Calculated properties

crystal	symmetry	system	functional	remark	equilibrium activation energy Q for diffusion via Sc vacancies in the Sc-rich limit, measured from its lowest-energy site [eV]	activation energy for Sc-vacancy-mediated diffusion at equilibrium under Al-rich conditions, referenced to the most stable site [eV]
cubic AlSc	Pm$\bar{3}$m	Cu solute, rich limits set by the pure elements or spontaneous vacancies, ignoring other compounds	PBEsol on r2SCAN geometries	the same calculation in r2SCAN missed its lab check; may not be converged with the cell's size; this route is in doubt	4.21	1.94